Relaxed structures from a DFT study of the reaction O-H* + SiH2(NMe2)2 → O-SiH2(NMe2)* + HNMe2 (first ligand exchange) on hydroxylated α-Al2O3(0001), with 15.3 bridging OH per nm²

They can include metastable forms, forms that only their symmetry keeps from distorting, and reference structures, such as a clean host or a free molecule. Many lattices were held, and may come from another functional. Learned potentials proposed many of the starting structures, and made any amorphous part.

A slab (49 Al, 4 C, 35 H, 2 N, 84 O and 1 Si atoms), relaxed in r2SCAN+rVV10 with the first 35 atoms held:
175
Lattice="12.5758 0 0 -6.2879 10.891 0 0 0 25" pbc="T T F"
Al 0.001 0 6
Al 8.085 1.556 6
Al 3.594 3.112 6
Al -0.897 4.668 6
Al 7.187 6.224 6
Al 2.696 7.78 6
Al -1.796 9.335 6
O 11.002 0.59 6.137
O 1.299 1.069 6.137
O 3.871 1.453 6.137
O 6.511 2.146 6.137
O 9.383 2.625 6.137
O -0.621 3.009 6.137
O 2.019 3.702 6.137
O 4.892 4.181 6.137
O 7.464 4.565 6.137
O -2.472 5.258 6.137
O 0.401 5.737 6.137
O 2.972 6.121 6.137
O 5.612 6.814 6.137
O -4.091 7.293 6.137
O -1.519 7.677 6.137
O 1.121 8.369 6.137
O 3.994 8.848 6.137
O 6.565 9.233 6.137
O -3.37 9.925 6.137
O -0.498 10.404 6.137
O 2.074 10.789 6.137
Al 5.391 1.038 7.002
Al 0.899 2.594 7.002
Al 8.984 4.149 7.002
Al 4.492 5.705 7.002
Al 0.001 7.261 7.002
Al -4.491 8.817 7.002
Al 3.594 10.373 7.002
Al 2.695 0.519 7.279
Al 10.781 2.074 7.28
Al 6.289 3.631 7.277
Al 1.798 5.187 7.28
Al -2.694 6.742 7.277
Al 5.389 8.299 7.28
Al 0.9 9.854 7.277
O 4.278 0.066 8.275
O 6.789 0.56 8.275
O 9.599 0.932 8.276
O -0.215 1.623 8.278
O 2.295 2.119 8.281
O 5.109 2.489 8.276
O 7.87 3.179 8.277
O 10.382 3.672 8.275
O 0.619 4.043 8.281
O 3.376 4.73 8.28
O 5.886 5.223 8.277
O 8.698 5.599 8.274
O -1.113 6.29 8.278
O 1.399 6.781 8.278
O 4.204 7.151 8.281
O 6.97 7.846 8.276
O -3.092 8.338 8.273
O -0.282 8.711 8.274
O 2.479 9.402 8.275
O 4.991 9.894 8.275
O -4.773 10.268 8.276
Al 8.089 1.555 9.148
Al 3.597 3.11 9.147
Al -0.895 4.667 9.147
Al 7.184 6.222 9.145
Al -1.792 9.333 9.14
Al 0.001 0 9.153
Al 2.693 7.781 9.153
Al 5.394 1.039 9.603
Al 0.897 2.597 9.613
Al 8.979 4.15 9.603
Al 4.483 5.705 9.613
Al 0.006 7.257 9.607
Al -4.497 8.818 9.603
Al 3.593 10.37 9.607
O 3.865 1.672 10.444
O 8.307 7.187 10.45
O 8.362 0.123 10.459
O 11.187 0.477 10.463
O 1.11 0.964 10.461
O 6.701 2.037 10.458
O 9.196 2.52 10.459
O -0.626 3.231 10.46
O 2.203 3.597 10.498
O 4.694 4.077 10.475
O 7.463 4.791 10.458
O -2.292 5.147 10.459
O 0.206 5.624 10.461
O 2.96 6.315 10.476
O 5.8 6.7 10.461
O -1.511 7.901 10.461
O 1.308 8.259 10.457
O 3.802 8.736 10.451
O 6.563 9.46 10.456
O -3.181 9.809 10.455
O -0.678 10.301 10.459
Al 2.692 0.507 11.369
Al 10.778 2.067 11.381
Al 6.291 3.639 11.382
Al 1.774 5.18 11.425
Al -2.69 6.744 11.377
Al 5.391 8.302 11.397
Al 0.914 9.846 11.374
Al 12.552 0.014 11.729
Al 8.063 1.584 11.714
Al 3.581 3.109 11.708
Al -0.939 4.682 11.707
Al 7.183 6.258 11.705
Al 2.705 7.765 11.718
Al -1.812 9.352 11.699
O 5.135 2.635 12.519
O 6.958 0.439 12.621
H 4.825 0.607 12.61
O 9.6 1.102 12.563
O -0.427 1.541 12.627
O 2.459 1.967 12.592
O 7.656 3.107 12.625
O 10.513 3.551 12.596
O 0.579 4.218 12.594
O 6.036 5.139 12.594
O 8.714 5.771 12.561
O -1.318 6.212 12.619
O 1.558 6.653 12.569
H -0.554 6.816 12.611
O 4.244 7.389 12.594
O 6.791 7.777 12.601
O -2.931 8.225 12.599
H 7.536 8.402 12.626
O -0.28 8.911 12.601
O 2.288 9.308 12.611
O 5.12 9.784 12.584
H 3.066 9.897 12.635
O -4.763 10.426 12.556
O -2.209 10.872 12.616
H 0.322 2.162 12.652
H 8.414 3.718 12.651
O 3.164 4.566 12.732
H 4.508 6.461 12.681
H 7.418 0.158 13.418
H 2.881 1.658 13.398
H 5.317 2.768 13.448
H -1.663 3.267 13.423
H 6.414 4.872 13.437
H -2.521 7.938 13.42
H -0.252 9.387 13.435
H 5.392 9.408 13.426
H 9.78 1.354 13.469
H 0.673 4.584 13.478
H 8.866 6.067 13.459
H 1.611 6.755 13.548
H -4.598 10.675 13.466
Si 3.24 4.67 14.357
H 1.615 8.524 14.373
H 4.193 5.725 14.753
H 1.874 4.942 14.886
H -0.463 7.519 15.006
N 1.61 7.775 15.067
N 3.76 3.276 15.23
H 1.845 2.416 15.31
H 3.179 1.244 15.404
H 5.574 2.177 15.381
H 5.741 3.947 15.436
H 3.64 8.104 15.391
C 2.851 2.253 15.707
C 5.106 3.11 15.739
C 0.331 7.665 15.744
C 2.728 7.966 15.975
H 0.344 6.786 16.398
H 0.083 8.54 16.371
H 2.855 7.073 16.598
H 2.594 8.83 16.649
H 2.79 2.252 16.806
H 5.118 3.069 16.839

A slab (49 Al, 4 C, 35 H, 2 N, 84 O and 1 Si atoms), relaxed in r2SCAN+rVV10 with the first 35 atoms held:
175
Lattice="12.5758 0 0 -6.2879 10.891 0 0 0 25" pbc="T T F"
Al 0.001 0 6
Al 8.085 1.556 6
Al 3.594 3.112 6
Al -0.897 4.668 6
Al 7.187 6.224 6
Al 2.696 7.78 6
Al -1.796 9.335 6
O 11.002 0.59 6.137
O 1.299 1.069 6.137
O 3.871 1.453 6.137
O 6.511 2.146 6.137
O 9.383 2.625 6.137
O -0.621 3.009 6.137
O 2.019 3.702 6.137
O 4.892 4.181 6.137
O 7.464 4.565 6.137
O -2.472 5.258 6.137
O 0.401 5.737 6.137
O 2.972 6.121 6.137
O 5.612 6.814 6.137
O -4.091 7.293 6.137
O -1.519 7.677 6.137
O 1.121 8.369 6.137
O 3.994 8.848 6.137
O 6.565 9.233 6.137
O -3.37 9.925 6.137
O -0.498 10.404 6.137
O 2.074 10.789 6.137
Al 5.391 1.038 7.002
Al 0.899 2.594 7.002
Al 8.984 4.149 7.002
Al 4.492 5.705 7.002
Al 0.001 7.261 7.002
Al -4.491 8.817 7.002
Al 3.594 10.373 7.002
Al 2.696 0.519 7.278
Al 10.78 2.075 7.278
Al 6.288 3.631 7.278
Al 1.797 5.187 7.28
Al -2.693 6.742 7.278
Al 5.388 8.3 7.279
Al 0.9 9.853 7.278
O 4.278 0.064 8.279
O 6.788 0.56 8.276
O 9.598 0.935 8.276
O -0.214 1.622 8.277
O 2.297 2.113 8.275
O 5.106 2.487 8.278
O 7.866 3.181 8.281
O 10.379 3.672 8.275
O 0.617 4.043 8.277
O 3.378 4.733 8.278
O 5.888 5.226 8.278
O 8.697 5.599 8.278
O -1.113 6.288 8.279
O 1.401 6.781 8.278
O 4.208 7.153 8.279
O 6.97 7.847 8.278
O -3.092 8.337 8.274
O -0.279 8.71 8.276
O 2.478 9.403 8.278
O 4.991 9.896 8.274
O -4.772 10.267 8.276
Al 0.001 0 9.149
Al 8.086 1.556 9.149
Al 3.591 3.11 9.146
Al 7.183 6.226 9.143
Al -1.79 9.329 9.147
Al -0.895 4.665 9.151
Al 2.697 7.781 9.16
Al 5.39 1.032 9.604
Al 0.895 2.595 9.607
Al 8.979 4.154 9.605
Al 4.483 5.707 9.607
Al 0.008 7.254 9.61
Al -4.491 8.82 9.602
Al 3.59 10.375 9.606
O -0.629 3.231 10.449
O 8.36 0.128 10.458
O 11.187 0.484 10.459
O 1.115 0.964 10.463
O 3.868 1.666 10.457
O 6.692 2.035 10.462
O 9.187 2.526 10.462
O 2.206 3.58 10.465
O 4.7 4.074 10.466
O 7.455 4.796 10.469
O -2.289 5.144 10.465
O 0.217 5.627 10.466
O 2.973 6.327 10.472
O 5.796 6.708 10.465
O 8.306 7.187 10.453
O -1.514 7.898 10.457
O 1.313 8.247 10.468
O 3.802 8.745 10.453
O 6.568 9.466 10.451
O -3.179 9.805 10.462
O -0.677 10.295 10.463
Al 2.698 0.497 11.38
Al 10.774 2.077 11.372
Al 6.279 3.632 11.366
Al 1.797 5.175 11.421
Al -2.684 6.737 11.378
Al 5.39 8.333 11.379
Al 0.917 9.845 11.379
Al -0.016 0.035 11.722
Al 8.053 1.587 11.718
Al 3.556 3.089 11.706
Al -0.906 4.683 11.719
Al 7.179 6.268 11.698
Al 2.694 7.772 11.737
Al -1.804 9.346 11.712
O 5.118 2.661 12.548
O 6.944 0.442 12.611
H 4.839 0.58 12.634
O 9.595 1.121 12.563
O -0.422 1.56 12.616
O 2.451 1.961 12.612
H 0.319 2.194 12.621
O 7.638 3.125 12.618
O -2.049 3.56 12.6
H 8.397 3.736 12.641
O 0.622 4.204 12.558
O 5.99 5.17 12.612
O 8.696 5.769 12.57
O -1.318 6.211 12.616
O 1.592 6.645 12.631
H -0.555 6.817 12.637
O 4.253 7.448 12.604
O 6.78 7.785 12.602
O -2.932 8.216 12.602
H 7.526 8.41 12.632
O -0.264 8.874 12.567
O 2.285 9.32 12.61
O 5.127 9.815 12.576
H 3.057 9.914 12.629
O -4.765 10.421 12.557
O -2.209 10.863 12.623
O 3.161 4.579 12.654
H 3.993 5.066 12.686
H 4.668 6.606 12.817
H 7.371 0.144 13.42
H 2.878 1.67 13.422
H -1.634 3.246 13.408
H 6.396 4.869 13.432
H -2.52 7.924 13.42
H 5.396 9.442 13.418
H 9.764 1.378 13.47
H 5.305 2.845 13.469
H 0.778 4.379 13.507
H 8.845 6.082 13.464
H 1.971 6.404 13.495
H -0.103 9.161 13.467
H -4.6 10.674 13.465
H 4.502 7.42 14.913
H -0.342 2.582 14.973
H -1.345 4.765 15.007
H 2.349 8.449 15.053
H 4.684 5.684 15.172
H -0.385 6.189 15.317
H 1.339 2.373 15.431
N 0.681 4.374 15.413
N 2.737 6.434 15.477
C 4.194 6.586 15.548
C 0.437 2.949 15.65
C -0.535 5.155 15.632
H 0.999 7.591 15.803
C 2.085 7.699 15.809
H 3.187 3.912 15.875
Si 2.16 4.944 16.13
H 4.544 6.773 16.577
H 0.124 2.738 16.685
H -0.864 5.137 16.684
H 2.385 8.071 16.802
H 1.946 5.072 17.611

A slab (49 Al, 4 C, 35 H, 2 N, 84 O and 1 Si atoms), relaxed in r2SCAN+rVV10 with the first 35 atoms held:
175
Lattice="12.5758 0 0 -6.2879 10.891 0 0 0 25" pbc="T T F"
Al 0.001 0 6
Al 8.085 1.556 6
Al 3.594 3.112 6
Al -0.897 4.668 6
Al 7.187 6.224 6
Al 2.696 7.78 6
Al -1.796 9.335 6
O 11.002 0.59 6.137
O 1.299 1.069 6.137
O 3.871 1.453 6.137
O 6.511 2.146 6.137
O 9.383 2.625 6.137
O -0.621 3.009 6.137
O 2.019 3.702 6.137
O 4.892 4.181 6.137
O 7.464 4.565 6.137
O -2.472 5.258 6.137
O 0.401 5.737 6.137
O 2.972 6.121 6.137
O 5.612 6.814 6.137
O -4.091 7.293 6.137
O -1.519 7.677 6.137
O 1.121 8.369 6.137
O 3.994 8.848 6.137
O 6.565 9.233 6.137
O -3.37 9.925 6.137
O -0.498 10.404 6.137
O 2.074 10.789 6.137
Al 5.391 1.038 7.002
Al 0.899 2.594 7.002
Al 8.984 4.149 7.002
Al 4.492 5.705 7.002
Al 0.001 7.261 7.002
Al -4.491 8.817 7.002
Al 3.594 10.373 7.002
Al 2.696 0.519 7.278
Al 10.78 2.075 7.278
Al 6.288 3.631 7.278
Al 1.797 5.187 7.279
Al -2.694 6.742 7.278
Al 5.39 8.298 7.279
Al 0.899 9.854 7.278
O 4.276 0.066 8.278
O 6.788 0.559 8.276
O 9.599 0.932 8.277
O -0.215 1.622 8.278
O 2.296 2.115 8.276
O 5.107 2.487 8.276
O 7.869 3.179 8.278
O 10.38 3.672 8.275
O 0.616 4.044 8.277
O 3.377 4.734 8.279
O 5.889 5.227 8.276
O 8.699 5.6 8.277
O -1.114 6.29 8.278
O 1.398 6.783 8.275
O 4.208 7.155 8.277
O 6.971 7.846 8.279
O -3.094 8.338 8.276
O -0.282 8.711 8.277
O 2.479 9.401 8.279
O 4.991 9.894 8.277
O -4.773 10.267 8.277
Al 0.002 -0.001 9.149
Al 8.087 1.556 9.148
Al 3.595 3.11 9.149
Al 7.186 6.222 9.149
Al 2.695 7.777 9.15
Al -1.794 9.333 9.148
Al -0.896 4.667 9.15
Al 5.389 1.038 9.605
Al 0.897 2.597 9.607
Al 8.981 4.152 9.606
Al 4.486 5.706 9.608
Al -0.002 7.26 9.607
Al -4.494 8.817 9.606
Al 3.591 10.373 9.606
O 8.36 0.123 10.457
O 11.186 0.478 10.465
O 1.112 0.966 10.462
O 3.871 1.677 10.457
O 6.695 2.034 10.463
O 9.194 2.519 10.458
O -0.624 3.232 10.455
O 2.204 3.587 10.467
O 4.707 4.075 10.46
O 7.463 4.79 10.461
O -2.287 5.146 10.462
O 0.213 5.633 10.46
O 2.966 6.343 10.459
O 5.799 6.701 10.462
O 8.299 7.188 10.463
O -1.521 7.901 10.46
O 1.304 8.255 10.465
O 3.807 8.742 10.46
O 6.565 9.459 10.46
O -3.186 9.812 10.463
O -0.685 10.298 10.461
Al 2.698 0.517 11.374
Al 10.779 2.076 11.377
Al 6.29 3.63 11.381
Al 1.791 5.181 11.399
Al -2.691 6.738 11.383
Al 5.392 8.3 11.379
Al 0.9 9.852 11.378
Al 12.555 0.025 11.717
Al 8.062 1.577 11.714
Al 3.573 3.133 11.714
Al -0.912 4.686 11.717
Al 7.164 6.246 11.716
Al 2.674 7.793 11.716
Al -1.818 9.351 11.714
O 4.222 7.321 12.549
O 6.938 0.443 12.603
H 4.835 0.593 12.634
O 9.603 1.1 12.562
O -0.422 1.55 12.624
O 2.467 1.987 12.615
H 0.32 2.182 12.636
O 5.115 2.657 12.563
O 7.663 3.098 12.623
O 10.521 3.556 12.588
H 8.419 3.712 12.639
O 0.62 4.225 12.57
O 3.179 4.654 12.619
O 6.043 5.111 12.608
H 3.929 5.274 12.634
O 8.704 5.77 12.567
O -1.325 6.205 12.627
O 1.562 6.668 12.62
O 6.764 7.768 12.624
O -2.94 8.22 12.607
H 7.52 8.382 12.645
O -0.276 8.881 12.567
O 2.276 9.329 12.606
O 5.145 9.781 12.607
H 3.032 9.944 12.625
O -4.767 10.438 12.564
O -2.214 10.875 12.621
H -0.566 6.814 12.662
H 7.342 0.157 13.427
H 2.932 1.659 13.391
H -1.667 3.284 13.424
H 6.453 4.821 13.428
H 1.96 6.348 13.439
H -2.529 7.933 13.428
H 5.554 9.48 13.423
H 9.768 1.377 13.464
H 5.28 2.931 13.465
H 0.748 4.522 13.491
H 8.865 6.057 13.466
H 4.391 7.543 13.465
H -0.137 9.163 13.472
H -4.607 10.726 13.463
H 2.07 8.527 14.787
H 1.86 2.901 14.898
H -0.456 3.048 14.99
H 2.897 4.254 15.337
H -1.267 4.602 15.309
H 3.749 8.35 15.279
N 0.835 4.643 15.41
H -0.042 7.116 15.377
C 1.969 3.741 15.593
C -0.437 3.954 15.612
C 2.71 8.254 15.627
Si 0.882 6.23 16.124
N 2.461 6.892 16.067
H 2.584 8.987 16.441
H 4.439 6.33 16.536
H 2.033 3.34 16.619
H -0.595 3.642 16.657
C 3.458 6.432 17.021
H 3.187 5.457 17.433
H 0.406 6.105 17.54
H 3.569 7.133 17.863

A slab (49 Al, 4 C, 35 H, 2 N, 84 O and 1 Si atoms), relaxed in r2SCAN+rVV10 with the first 35 atoms held:
175
Lattice="12.5758 0 0 -6.2879 10.891 0 0 0 25" pbc="T T F"
Al 0.001 0 6
Al 8.085 1.556 6
Al 3.594 3.112 6
Al -0.897 4.668 6
Al 7.187 6.224 6
Al 2.696 7.78 6
Al -1.796 9.335 6
O 11.002 0.59 6.137
O 1.299 1.069 6.137
O 3.871 1.453 6.137
O 6.511 2.146 6.137
O 9.383 2.625 6.137
O -0.621 3.009 6.137
O 2.019 3.702 6.137
O 4.892 4.181 6.137
O 7.464 4.565 6.137
O -2.472 5.258 6.137
O 0.401 5.737 6.137
O 2.972 6.121 6.137
O 5.612 6.814 6.137
O -4.091 7.293 6.137
O -1.519 7.677 6.137
O 1.121 8.369 6.137
O 3.994 8.848 6.137
O 6.565 9.233 6.137
O -3.37 9.925 6.137
O -0.498 10.404 6.137
O 2.074 10.789 6.137
Al 5.391 1.038 7.002
Al 0.899 2.594 7.002
Al 8.984 4.149 7.002
Al 4.492 5.705 7.002
Al 0.001 7.261 7.002
Al -4.491 8.817 7.002
Al 3.594 10.373 7.002
Al 2.696 0.519 7.278
Al 10.78 2.075 7.279
Al 6.289 3.631 7.278
Al 1.798 5.187 7.278
Al -2.694 6.742 7.278
Al 5.39 8.298 7.278
Al 0.899 9.854 7.278
O 4.276 0.066 8.279
O 6.788 0.559 8.277
O 9.599 0.932 8.277
O -0.216 1.622 8.279
O 2.296 2.114 8.275
O 5.107 2.487 8.276
O 7.869 3.178 8.279
O 10.381 3.672 8.276
O 0.616 4.043 8.276
O 3.378 4.734 8.276
O 5.89 5.226 8.275
O 8.7 5.6 8.278
O -1.115 6.291 8.278
O 1.397 6.783 8.275
O 4.21 7.156 8.275
O 6.972 7.846 8.279
O -3.093 8.338 8.277
O -0.283 8.712 8.277
O 2.479 9.402 8.278
O 4.991 9.894 8.277
O -4.773 10.267 8.278
Al 0.002 -0.001 9.149
Al 8.087 1.555 9.149
Al 3.594 3.111 9.147
Al -0.896 4.667 9.149
Al 7.187 6.222 9.149
Al 2.697 7.778 9.149
Al -1.794 9.334 9.149
Al 5.389 1.039 9.606
Al 0.897 2.595 9.607
Al 8.981 4.151 9.607
Al 4.489 5.705 9.605
Al -0.002 7.261 9.606
Al -4.493 8.817 9.607
Al 3.591 10.373 9.606
O 8.361 0.123 10.46
O 11.187 0.477 10.465
O 1.111 0.963 10.462
O 3.87 1.677 10.459
O 6.696 2.034 10.465
O 9.197 2.521 10.463
O -0.623 3.232 10.458
O 2.205 3.589 10.459
O 4.707 4.074 10.459
O 7.462 4.789 10.46
O -2.288 5.145 10.466
O 0.21 5.629 10.456
O 2.968 6.345 10.45
O 5.8 6.701 10.459
O 8.299 7.188 10.464
O -1.518 7.902 10.463
O 1.303 8.261 10.463
O 3.804 8.743 10.46
O 6.564 9.456 10.46
O -3.185 9.812 10.464
O -0.684 10.3 10.463
Al 2.696 0.517 11.381
Al 10.782 2.074 11.382
Al 6.289 3.629 11.384
Al 1.797 5.189 11.382
Al -2.692 6.741 11.384
Al 5.389 8.295 11.378
Al 0.901 9.853 11.382
Al 12.554 0.019 11.717
Al 8.065 1.579 11.716
Al 3.572 3.132 11.711
Al -0.919 4.688 11.716
Al 7.164 6.243 11.716
Al 2.669 7.79 11.716
Al -1.818 9.356 11.715
O 4.22 7.316 12.542
O 6.946 0.442 12.608
H 4.818 0.608 12.643
O 9.605 1.102 12.565
O -0.42 1.541 12.626
O 2.448 1.997 12.6
H 0.336 2.156 12.641
O 5.111 2.656 12.566
O 7.661 3.098 12.625
O -2.035 3.552 12.612
H 8.413 3.717 12.647
O 0.623 4.209 12.555
O 3.172 4.652 12.611
O 6.04 5.11 12.604
H 3.918 5.277 12.637
O 8.706 5.767 12.564
O -1.317 6.211 12.623
O 1.546 6.661 12.585
H -0.554 6.818 12.633
O 6.76 7.763 12.627
O -2.938 8.22 12.609
H 7.514 8.379 12.647
O -0.279 8.889 12.579
O 2.276 9.318 12.624
O 5.141 9.775 12.605
H 3.035 9.929 12.638
O -4.768 10.433 12.563
O -2.22 10.877 12.624
H 7.369 0.162 13.425
H 2.85 1.714 13.426
H -1.611 3.256 13.424
H 6.429 4.827 13.435
H -2.521 7.925 13.424
H 5.546 9.478 13.425
H 9.769 1.383 13.466
H 5.271 2.938 13.468
H 0.814 4.462 13.459
H 8.86 6.041 13.468
H 1.872 6.387 13.46
H 4.395 7.542 13.455
H -0.148 9.232 13.465
H -4.6 10.704 13.466
H 2.555 8.156 14.823
H 2.045 3.59 14.977
H 0.245 7.095 14.962
H 4.202 4.776 15.294
N 2.085 6.19 15.44
H 3.915 7.219 15.495
H 0.122 5.438 15.562
C 2.844 7.425 15.591
Si 2.781 4.637 15.723
C 0.661 6.382 15.685
H 2.68 7.887 16.577
H 0.464 6.753 16.702
H 2.125 2.156 16.937
N 2.62 4.148 17.368
C 2.533 2.755 17.755
H 3.512 2.332 18.033
H 3.148 6.043 18.097
C 3.125 5 18.426
H 1.869 2.638 18.623
H 4.143 4.72 18.742
H 2.478 4.944 19.311

A slab (49 Al, 4 C, 35 H, 2 N, 84 O and 1 Si atoms), relaxed in r2SCAN+rVV10 with the first 35 atoms held:
175
Lattice="12.5758 0 0 -6.2879 10.891 0 0 0 25" pbc="T T F"
Al 0.001 0 6
Al 8.085 1.556 6
Al 3.594 3.112 6
Al -0.897 4.668 6
Al 7.187 6.224 6
Al 2.696 7.78 6
Al -1.796 9.335 6
O 11.002 0.59 6.137
O 1.299 1.069 6.137
O 3.871 1.453 6.137
O 6.511 2.146 6.137
O 9.383 2.625 6.137
O -0.621 3.009 6.137
O 2.019 3.702 6.137
O 4.892 4.181 6.137
O 7.464 4.565 6.137
O -2.472 5.258 6.137
O 0.401 5.737 6.137
O 2.972 6.121 6.137
O 5.612 6.814 6.137
O -4.091 7.293 6.137
O -1.519 7.677 6.137
O 1.121 8.369 6.137
O 3.994 8.848 6.137
O 6.565 9.233 6.137
O -3.37 9.925 6.137
O -0.498 10.404 6.137
O 2.074 10.788 6.137
Al 5.39 1.038 7.002
Al 0.899 2.594 7.002
Al 8.984 4.149 7.002
Al 4.492 5.705 7.002
Al 0.001 7.261 7.002
Al -4.49 8.817 7.002
Al 3.594 10.373 7.002
Al 2.696 0.519 7.279
Al 10.78 2.075 7.279
Al 6.289 3.631 7.277
Al 1.798 5.187 7.278
Al -2.694 6.742 7.279
Al 5.39 8.298 7.279
Al 0.899 9.854 7.278
O 4.276 0.067 8.28
O 6.788 0.56 8.277
O 9.599 0.932 8.278
O -0.216 1.622 8.279
O 2.296 2.114 8.276
O 5.107 2.488 8.276
O 7.869 3.178 8.279
O 10.38 3.671 8.277
O 0.615 4.043 8.276
O 3.378 4.734 8.276
O 5.89 5.227 8.276
O 8.7 5.6 8.278
O -1.115 6.291 8.278
O 1.398 6.783 8.276
O 4.209 7.155 8.277
O 6.972 7.846 8.279
O -3.093 8.338 8.278
O -0.283 8.712 8.277
O 2.48 9.402 8.278
O 4.991 9.894 8.277
O -4.773 10.267 8.278
Al 8.086 1.555 9.149
Al 3.594 3.111 9.147
Al -0.896 4.667 9.149
Al 2.697 7.778 9.15
Al -1.794 9.334 9.149
Al -6.286 10.89 9.149
Al 7.187 6.222 9.15
Al 5.388 1.039 9.607
Al 0.897 2.595 9.607
Al 8.981 4.151 9.607
Al 4.489 5.706 9.605
Al -0.001 7.261 9.606
Al -4.493 8.817 9.607
Al 3.59 10.373 9.607
O 8.36 0.123 10.461
O 11.186 0.477 10.466
O 1.111 0.964 10.462
O 3.869 1.677 10.459
O 6.695 2.034 10.466
O 9.196 2.521 10.462
O -0.624 3.232 10.459
O 2.205 3.59 10.46
O 4.707 4.075 10.459
O 7.463 4.79 10.461
O -2.288 5.145 10.466
O 0.21 5.628 10.456
O 2.969 6.345 10.453
O 5.8 6.701 10.462
O 8.299 7.188 10.463
O -1.519 7.902 10.462
O 1.303 8.261 10.462
O 3.804 8.743 10.462
O 6.564 9.457 10.46
O -3.186 9.813 10.465
O -0.684 10.301 10.463
Al 2.695 0.518 11.382
Al 10.781 2.073 11.381
Al 6.289 3.63 11.384
Al 1.796 5.189 11.384
Al -2.692 6.741 11.382
Al 5.389 8.295 11.38
Al 0.9 9.852 11.382
Al 12.553 0.019 11.718
Al 8.063 1.578 11.716
Al 3.572 3.132 11.711
Al -0.919 4.687 11.716
Al 7.166 6.243 11.717
Al 2.668 7.79 11.718
Al -1.82 9.357 11.715
O 6.945 0.441 12.61
H 4.818 0.608 12.644
O 9.604 1.1 12.565
O -0.422 1.541 12.625
O 2.448 1.999 12.602
H 0.333 2.157 12.642
O 5.112 2.656 12.565
O 7.662 3.098 12.625
O -2.039 3.552 12.61
H 8.415 3.715 12.646
O 0.623 4.207 12.556
O 3.171 4.651 12.612
O 6.042 5.11 12.605
H 3.914 5.28 12.64
O 8.708 5.768 12.565
O -1.317 6.211 12.622
O 1.541 6.662 12.581
H -0.552 6.816 12.629
O 4.218 7.317 12.55
O 6.763 7.764 12.626
O -2.939 8.221 12.608
H 7.518 8.38 12.645
O -0.281 8.89 12.579
O 2.274 9.318 12.625
O 5.143 9.774 12.608
H 3.032 9.93 12.64
O -4.768 10.435 12.565
O -2.22 10.878 12.624
H 7.365 0.157 13.427
H 2.848 1.716 13.429
H -1.619 3.254 13.422
H 6.438 4.822 13.432
H -2.522 7.927 13.423
H 5.554 9.476 13.424
H 9.768 1.381 13.466
H 5.272 2.933 13.468
H 0.821 4.459 13.459
H 8.868 6.045 13.468
H 1.852 6.401 13.467
H 4.381 7.563 13.461
H -0.153 9.236 13.464
H -4.603 10.71 13.467
H 2.411 8.213 14.944
H 0.157 7.05 14.96
H 1.982 3.644 15.073
H 4.207 4.857 15.23
N 2.027 6.19 15.409
H 0.089 5.361 15.463
C 0.594 6.314 15.647
H 3.808 7.296 15.551
Si 2.822 4.677 15.718
C 2.728 7.443 15.66
H 0.371 6.625 16.68
H 2.545 7.821 16.679
H 1.207 3.025 17.333
N 2.984 4.137 17.344
H 4.79 5.154 17.653
C 1.912 3.462 18.046
C 3.984 4.693 18.23
H 2.311 2.649 18.668
H 1.351 4.139 18.709
H 4.427 3.907 18.859
H 3.569 5.46 18.905
